Calculated properties

crystal & space group & theory & E_form [eV per atom] \\
\hline
Cl2MgO4 & C2 & r²SCAN & -0.57 \\
ZrTi2H3 (zirconium titanium hydride) & R-3m & r²SCAN & -0.43 \\